Simulation summary

Compound & Symmetry & Theory & ΔH$_{f}$ [eV per atom] \\
\hline
Pt2GeSi & P21/m & DFT-PBEsol & -0.60 \\
Zn$_{3}$S$_{2}$Se & #146 & DFT-PBEsol & -0.75 \\